DFT results

When Ga4P2AsSb (space group P2221) is calculated with GGA-PBEsol, the calculated widest band gap in the vicinity of the Fermi level is 0.500 eV and the calculated electronic gap between occupied and empty levels is 0.500 eV. We ran HSE on In₆GaAs₂PSb₄ (space group Cm) (remark: doubtful: it includes the strain energy of another functional's geometry) and found that its formation energy referenced to the Cm phases of In₆GaAs₃Sb₄ and In₆GaP₃Sb₄ is -1.239 meV/atom.